Computed values

Calculations on LaNiPt₃Ga₆ intermetallic in #187 with DFT-PBEsol (remark: doubtful) yield an energy of mixing from LaPt4Ga6 and LaNi4Ga6 in the P-6m2 structure of -3.335 meV/atom.